Al- and Ta-codoped o-Hf0.5Zr0.5O2 (Pca2₁), Al at 3.12% and Ta at 3.12% of the cation sublattice (no applied stress, random alloy modelled by one Hf15Zr15AlTaO64 SQS, single-domain, axis convention: 1 the longest axis, 3 parallel to P on the fluorite-referenced branch) was studied in DFT (LDA) (remark: not checked against measurements), where its elastic constant C44 equals 88 GPa, its elastic constant C55 equals 93 GPa and its elastic constant C66 equals 130 GPa. Ti-substituted Pca2₁ HfO2, 6.25% of cation sites ((001)-oriented film, ε = -2% (biaxial), one Hf30Ti2O64 special quasirandom structure, monodomain, x1 along the long cell axis, x3 along P referenced to fluorite) was studied in r2SCAN+rVV10 (remark: not checked against measurements), where its elastic constant C44 equals 101 GPa, its elastic constant C55 equals 109 GPa and its elastic constant C66 equals 159 GPa. Within r2SCAN+rVV10, polar orthorhombic (Pca21) Hf0.5Zr0.5O2 with Ga on 18.8% of the cation sites and compensating vacancies on 4.69% of the O sites (no applied stress, random alloy modelled by one Hf13Zr13Ga6O61 SQS, single-domain, axis convention: 1 the longest axis, 3 parallel to P on the fluorite-referenced branch) (remark: not checked against measurements) is found to have an elastic constant C44 of 75 GPa, an elastic constant C55 of 54 GPa and an elastic constant C66 of 92 GPa. Within DFT (LDA), polar orthorhombic (Pca21) HfO2 with Ni on 6.25% of the cation sites and compensating vacancies on 3.12% of the O sites (no applied stress, random alloy modelled by one Hf30Ni2O62 SQS, single-domain, axis convention: 1 the longest axis, 3 parallel to P on the fluorite-referenced branch) (remark: not checked against measurements; the gap is narrow, which makes responses unsure) is found to have an elastic constant C44 of 80 GPa, an elastic constant C55 of 85 GPa and an elastic constant C66 of 113 GPa. La- and Ta-codoped o-ZrO2 (Pca2₁), La at 12.5% and Ta at 12.5% of the cation sublattice (no applied stress, random alloy modelled by one Zr24La4Ta4O64 SQS, single-domain, axis convention: 1 the longest axis, 3 parallel to P on the fluorite-referenced branch) was studied in DFT (LDA) (remark: not checked against measurements), where its elastic constant C44 equals 68 GPa, its elastic constant C55 equals 58 GPa and its elastic constant C66 equals 95 GPa. Within hybrid DFT (HSE06), polar orthorhombic (Pca21) HfO2 with Gd on 6.25% of the cation sites and Ta on 6.25% of the cation sites (stress-free, one quasi-random Hf28Gd2Ta2O64 cell, single domain, axis 1 the long one and 3 along the polarization as counted from fluorite) (remark: not checked against measurements) is found to have an elastic constant C44 of 95 GPa, an elastic constant C55 of 86 GPa and an elastic constant C66 of 129 GPa. Within r2SCAN+rVV10, polar orthorhombic (Pca21) HfO2 with Al on 12.5% of the cation sites and compensating vacancies on 3.12% of the O sites, with the dopants filling adjacent cation planes in turn, normal to the polar phase's c axis (stress-free, Hf28Al4O62 cell, single domain, axis 1 the long one and 3 along the polarization as counted from fluorite) (remark: not checked against measurements) is found to have an elastic constant C44 of 68 GPa, an elastic constant C55 of 46 GPa and an elastic constant C66 of 103 GPa. polar orthorhombic (Pca21) HfO2 with Sr on 3.12% of the cation sites and compensating vacancies on 1.56% of the O sites ((111)-oriented film, ε = +1% (biaxial), one Hf31SrO63 special quasirandom structure, monodomain, x1 along the long cell axis, x3 along P referenced to fluorite) was studied in DFT-PBEsol (remark: not checked against measurements), where its elastic constant C44 equals 84 GPa, its elastic constant C55 equals 76 GPa and its elastic constant C66 equals 112 GPa. polar orthorhombic (Pca21) ZrO2 with Ce on 12.5% of the cation sites ((001) film at +2% biaxial strain, one quasi-random Zr28Ce4O64 cell, single domain, axis 1 the long one and 3 along the polarization as counted from fluorite) was studied in DFT-PBEsol (remark: not checked against measurements), where its elastic constant C44 equals 71 GPa, its elastic constant C55 equals 56 GPa and its elastic constant C66 equals 84 GPa. polar orthorhombic (Pca21) ZrO2 with Sc on 6.25% of the cation sites and compensating vacancies on 1.56% of the O sites ((001) film at +3% biaxial strain, one quasi-random Zr30Sc2O63 cell, single domain, axis 1 the long one and 3 along the polarization as counted from fluorite) was studied in DFT-PBEsol (remark: not checked against measurements), where its elastic constant C44 equals 68 GPa, its elastic constant C55 equals 44 GPa and its elastic constant C66 equals 74 GPa. polar orthorhombic (Pca21) Hf0.5Zr0.5O2 with Ca on 9.38% of the cation sites and compensating vacancies on 4.69% of the O sites (no applied stress, random alloy modelled by one Zr15Hf14Ca3O61 SQS, single-domain, axis convention: 1 the longest axis, 3 parallel to P on the fluorite-referenced branch) was studied in DFT (r2SCAN) (remark: not checked against measurements; the polar phase is strongly distorted; a more distorted form of the stress-free polar phase is lower), where its elastic constant C44 equals 63 GPa, its elastic constant C55 equals 44 GPa and its elastic constant C66 equals 71 GPa. polar orthorhombic (Pca21) Hf0.5Zr0.5O2 with Sb on 6.25% of the cation sites and compensating vacancies on 1.56% of the O sites (no applied stress, random alloy modelled by one Hf15Zr15Sb2O63 SQS, single-domain, axis convention: 1 the longest axis, 3 parallel to P on the fluorite-referenced branch) was studied in DFT-PBEsol (remark: not checked against measurements), where its elastic constant C44 equals 82 GPa, its elastic constant C55 equals 81 GPa and its elastic constant C66 equals 113 GPa.